Computed values

When GeS<sub>2</sub>Se<sub>2</sub>W (C2/m, no. 12) is calculated with rVV10 (remark: without LO-TO splitting), the highest phonon wavenumber at q = 0 (without LO–TO splitting) is 329 1/cm.